According to r2SCAN, Fe2PdPt (Cmmm, orthorhombic) has a Vzz at the Pt nucleus of -7.08 ×10²¹ V/m² and an asymmetry parameter of the electric field gradient at Pt of 0.82. According to r2SCAN, Fe2NiIr (Cmmm, orthorhombic) has a Vzz at the Ir nucleus of -10.9 ×10²¹ V/m², an asymmetry parameter of the electric field gradient at Ir of 0.66, a modulus of the iridium nuclear quadrupole coupling e²Qq/h of 215 MHz and a highest Ir NQR frequency of 115 MHz. At the r2SCAN level, CaPt4Sn (F-43m, cubic) shows a Vzz at the Pt nucleus of -29.3 ×10²¹ V/m² and an asymmetry parameter of the electric field gradient at Pt of 0.00. According to r2SCAN, Y11Pt4Ga9 (Cmmm, orthorhombic) has a Vzz at the Pt nucleus of 36.5 ×10²¹ V/m² and an asymmetry parameter of the electric field gradient at Pt of 0.57.